platinum tantalum selenide PtTa2Se6 (C2/m) by r2SCAN+D4 → degree of current spin polarization (negative when minority-spin dominated) 0.0 %, square root of the Fermi-surface average of v_F² 4.93 10⁵ m/s, lowest Drude plasma frequency in any crystal direction 0.27 eV, intraband plasma frequency maximised over crystal directions 3.41 eV, resistivity–mean free path product 61.9 10⁻¹⁶ Ω m², resistivity × electron MFP, best axis 22.7 10⁻¹⁶ Ω m²
AgSn4Sb4P (P3m1) by a learned potential, which relaxed it where DFT didn't → MLIP-relaxed volume 26.68 Å³ per atom, MLIP formation energy of the MLIP-relaxed structure 0.061 eV atom⁻¹, ΔE_hull from MLFF-only structural relaxation 97 meV/atom
intermetallic Ni5Al4Sn (P4/mmm) by r2SCAN → electrical resistivity at 300 K 10 μΩ·cm
LiWN2H3 (P-6m2) by HSE06 with spin-orbit coupling → CBM spin splitting (HSE06) 19 meV, energy gap Eg from the HSE06 hybrid functional with spin–orbit interaction 2.11 eV, HSE06 spin splitting at the valence band maximum 519 meV, offset of the smallest direct gap above the band gap from the HSE06 hybrid functional with spin-orbit interaction 0.33 eV, valence-band-edge valley splitting calculated with HSE06 519 meV
lead dysprosium tantalum oxide Pb2DyTaO6 (C2/c) by HSE06 (remark: 4f levels left out) → calculated lowest direct bandgap 3.72 eV
PtHfSe2S2 (R-3m), temperature: 300 by Boltzmann equation in PET-MAD, on a structure that the potential relaxed and DFT didn't → average phonon thermal conductivity at 300 K from Boltzmann transport with an ML potential 18.93 W m-1 K-1, κL,avg (300 K, isotopically pure, BTE, MLIP) 19.41 W m-1 K-1, average phonon linewidth-to-frequency ratio at 300 K from the Boltzmann transport equation with a machine-learned interatomic potential 1.4 %, relative weight of the Wigner coherence term in κ_lat at 300 K (BTE with an ML interatomic potential) 0.0 %, four-phonon scattering fraction for heat-carrying phonons at 300 K (BTE, MLIP) 11 %, κ-weighted median phonon MFP (MLIP, BTE, 300 K) 83.0 nm
NaMgPb (P-62m) by PBE → ΔHf -0.1 eV atom⁻¹
Li2Si4O9 (R3) by r2SCAN+rVV10 → frequency of the softest optical mode at the Brillouin-zone center 98 1/cm, top of the phonon spectrum at Γ with the LO–TO correction applied 1201 1/cm
Ba3HfO5 (Pmm2) by HSE06 → calculated band-gap energy 4.1 eV
barium scandium fluoride Ba2ScF7 (Immm) by r2SCAN, of the electrons alone, at long wavelengths → index of refraction 1.615, optical anisotropy Δn 0.018
lithium sulfocyanate (C2/m) by r2SCAN+rVV10 → wavenumber of the softest optical phonon 86 1/cm, top of the phonon spectrum at Γ with the LO–TO correction applied 2176 1/cm, total bandwidth of hyperbolic dispersion 253 1/cm, lowest polar phonon frequency 295 1/cm
PdZrSe2S2 (P-3m1), temperature: 300 by Boltzmann equation in r2SCAN+rVV10 → BTE-calculated mean phonon thermal conductivity κph at 300 K using the r²SCAN functional 19.21 W m-1 K-1